First-principles data

Sc2PdGa3 (space group P63/mmc), neutral Sc vacancy, 36-atom cell | r2SCAN | avg. 1NN radial relaxation around the defect (+ outward, − inward) -0.025 angstrom | greatest distance moved by any host atom 0.266 angstrom